3C-SiC (space group F-43m) with 1.56% of the Si atoms replaced by Tl (7.6×10²⁰ cm⁻³), periodically doped with neutral impurities, r2SCAN cell parameters from before doping, excluding SOC; TASK on r²SCAN geometries (remark: not checked against measurements; its carriers are neither clearly free nor bound; the valence band edge is ill-defined); shift on doping of the lowest level into which the valence band edge splits (majority spin) -0.196 eV; spectral weight of the lowest level into which the valence band edge splits (majority spin) 49 %; shift on doping of the second-lowest level into which the valence band edge splits (majority spin) 0.199 eV; spectral weight of the second-lowest level into which the valence band edge splits (majority spin) 47 %
β-gallia, oxygen-site sulfur, charge +3, spin 1/2, on the O site with 3 Ga at a mean 1.91 Å, about C1 symmetry, nucleus: Ga with 5 O at 1.88 to 2.03 Å, 2.92 Å from the atom with the most spin; PBEsol on HSE06 geometries (remark: this charge is never the stable one; the isotropic part lacks core polarization); isotropic ⁶⁹Ga hyperfine coupling a -12.5 MHz; axial ⁶⁹Ga hyperfine coupling b (A∥ = a + 2b) 1.19 MHz
non-crystalline In–Ga–Zn oxide with [In]:[Ga]:[Zn] = 3:1:1, O atom (bonded to 3 In and 1 Ga; 3.70 Å from the defect) at an O vacancy (charge +2; the missing O was bonded to 2 In and 2 Zn; nearest metals Zn at 2.1 Å, In at 2.2 Å, In at 2.4 Å, Zn at 3.1 Å and In at 3.8 Å); r2SCAN meta-GGA (remark: such values missed their lab check; a learned potential made the glass); quadrupole coupling C_Q of ¹⁷O 3.66 MHz; field-gradient asymmetry η 0.78
initially bare 4H-SiC(11-20), after adsorbing 3.7 HF per nm², 1.07 nm² cell; HSE06//r²SCAN+rVV10 (remark: r2SCAN+rVV10 missed its lab check on level shifts); highest occupied level of the slab's upper half (relative to vacuum) -6.59 eV; lowest unoccupied level of the slab's upper half (relative to vacuum) -3.89 eV
zinc blende AlN co-doped with 6.25% Mg and 2.08% W on the cation sites, fully relaxed, single Al44Mg3WN48 SQS; DFT-LDA (remark: not checked against measurements); lattice constant a 4.370 Å
bare tetragonal SrTiO3(001), TiO2-ended, ordered monolayer of the alcohol C18H38O (R-OH → RO* + H*, R = octadecyl, H* on a surface anion), 3.3 molecules per nm², 1 per cell; r²SCAN+rVV10 on rev-vdW-DF2 geometries (remark: this kind of calculation missed its lab check; such changes were mostly too negative); change in work function on coating (the step in the vacuum level, with no band bending) -0.56 eV
decomposition of surface-bound H2O to surface-bound OH and H on Si-terminated PtSi(011) (b < a < c) bearing an O precoverage of 7.6 per nm², supercell area of 1.58 nm²; harmonic transition-state theory on rev-vdW-DF2 (remark: this method missed its lab check on clean surfaces' barriers; the surface itself rearranges; the layer rearranges into a lower form than its reference; the layer has a lower arrangement that the search missed; counts from the reactant's rearranged layer; may include a further rebuilding of the surface; may be too fast, as any rise to the separated fragments isn't counted); log10 of the forward rate constant in s⁻¹ (200 °C) 7.8; log10 of the forward rate constant in s⁻¹ (300 °C) 8.7; log10 of the forward rate constant in s⁻¹ (400 °C) 9.4
amorphous-phase Na2Si2O5, reaction Si-O + HF → Si-F + H-O of one molecule with one Si-O bond, at one 1.58 Å bond picked for a low product, with the attacked Si bonded to 4 O, and the leaving O to 1 Si and 3 Na at angles of 98°, 104° and 114° to the bond; PBE0-D3(BJ) on r²SCAN+rVV10 geometries (remark: a learned potential made the glass; the molecule splits at another bond first; the attacked bond doesn't fully break); calculated gap of the cell at Γ (in the product) 6.10 eV
ZnEt2 adsorbed on hydroxylated monoclinic ZrO2(001), with 7.5 bridging OH per nm², adsorbed without dissociation, 0.93/nm²; HSE06-D3//r²SCAN+rVV10 (remark: not checked against measurements); adsorption energy (negative if bound) -1.21 eV
reaction CoH(PF3)4* → CoH(PF3)3* + PF3* on the Co/Si termination of CoSi(100) precovered by N(CH3)2 at 2.6 per nm², supercell area of 1.56 nm²; r²SCAN+rVV10//rev-vdW-DF2 (remark: the same calculation in rev-vdW-DF2 missed its lab check on clean surfaces' barriers; the energy of spin polarization is rev-vdW-DF2's; only an estimate, as no saddle converged; the slab's lower magnetic state isn't used; the clean surface's value is doubtful); energy of the transition state less that on the clean surface, both relative to the gas 0.71 eV
non-crystalline In–Ga–Zn oxide with [In]:[Ga]:[Zn] = 2:3:1, Ga atom (bonded to 4 O; 3.90 Å from the defect) at an O vacancy holding two H (charge 0; as two H on metals; the missing O was bonded to 2 In and 2 Ga; nearest metals Ga at 2.2 Å, In at 2.3 Å, In at 2.4 Å, Ga at 2.5 Å and In at 3.4 Å); r2SCAN meta-GGA (remark: such values missed their lab check; a learned potential made the glass; the sign means little, as η is near 1); quadrupole coupling C_Q of ⁷¹Ga 15.4 MHz; field-gradient asymmetry η 0.97
thermal Al3Ta ALD with the Ta(CH3O)5–Al(N(CH3)2)3–H2 pulse sequence on the Al-terminated Al3Ta(110) starting surface, doses: 10 Pa for 2 s then 100 Pa for 10 s then 100 Pa for 10 s, with 5 s purges; a mean-field microkinetic model on optB88-vdW//rev-vdW-DF2 (worse than guessing on published processes) (remark: this model missed its lab check; the model has no sink for the precursor's carbon, so any that stays limits growth; saturation is unsure, as dense layers rebuild the surface; self-limited growth, off the film's composition, with solid TaC favoured; the cycles swing, perhaps falsely, and their mean is taken); net Al growth per cycle (300 °C) 0.00 atoms/nm²; net Ta growth per cycle (300 °C) 0.19 atoms/nm²
diamond cubic Si in Fd-3m, Au on Si's site next to Se on Si's site, charge 0, spin 1/2, about Cs symmetry, nucleus: Se with 3 Si at 2.42 Å and 1 Au at 2.76 Å, part of the defect, 2.76 Å from the atom with the most spin; HSE06 hybrid DFT (remark: sensitive to the k-mesh; rough, as it's sensitive to the k-mesh; the isotropic part lacks core polarization; in a test radical the isotropic part was over 25% off the all-electron value); principal ⁷⁷Se hyperfine value (smallest in size) -9.72 MHz; principal ⁷⁷Se hyperfine value (middle in size) -14.1 MHz; principal ⁷⁷Se hyperfine value (largest in size) -16.6 MHz
cadmium(II) telluride, pair made of cadmium-site indium and a tellurium monovacancy, charge +1, atom: Cd with 3 Te at 2.76 to 2.77 Å, 3.5 Å from the defect; PBEsol ΔSCF on r²SCAN geometries (remark: such values missed their lab check, which had only other elements); core-level Cd 3d binding-energy shift (relative to the perfect crystal) 0.65 eV
polar orthorhombic hafnium dioxide in Pca21, #29, hafnium-site strontium, charge -1, spin 1/2, about C1 symmetry, nucleus: O with 1 O at 2.07 Å, 2 Hf at 2.08 Å and 1 Sr at 2.33 Å, with the most spin; r²SCAN on HSE06 geometries (remark: this charge is never the stable one; the electron may be partly the host's own); quadrupole coupling eQVzz/h of ¹⁷O -9.02 MHz; net spin on the atom (in its Voronoi cell) 0.559 electrons
tetragonal CaAl4 in I4/mmm, #139, rearranged defect originating from C_Ca; r²SCAN + defect scattering theory (remark: not checked against measurements; a host atom left its site as it relaxed; may depend on the cell's size); residual resistivity in the dilute limit (averaged over directions) 84.3 μΩ cm per at.%; residual resistivity in the dilute limit (along a) 45.8 μΩ cm per at.%; residual resistivity in the dilute limit (along c) 161 μΩ cm per at.%